Simulation summary

When MoVZr (Imma) is calculated with r2SCAN, the near-Fermi-level density of states (DOS, window half-width ≈ 0.2 eV) is 1.079 states/eV per atom, the direction-averaged Drude plasma frequency is 4.027 eV and the direction-averaged ρλ is 10.16 10⁻¹⁶ Ω m².